Computed values

[optB88-vdW//rev-vdW-DF2] the reaction MoOCl4* → MoOCl3* + Cl* on Mo(321) precovered with 7.2 CH3 per nm², 1.11 nm² cell (remark: the same calculation in rev-vdW-DF2 missed its lab check on clean surfaces' barriers; the saddle has no imaginary mode on a rigid slab; the layer rearranges into a higher form than its reference, and a lower one may exist; the search may have missed a lower arrangement of the layer): ETS(covered) − ETS(clean), both relative to the gas phase = 3.96 eV
[optB88-vdW//rev-vdW-DF2] dissociation of adsorbed HCHO into HCO* and H* on Ru(0001) carrying 0.6 p-cymene per nm², 1.59 nm² cell, cymene: p-cymene (remark: the same calculation in rev-vdW-DF2 missed its lab check on clean surfaces' barriers; the clean surface's cell may differ in width): ETS(covered) − ETS(clean), both relative to the gas phase = -0.09 eV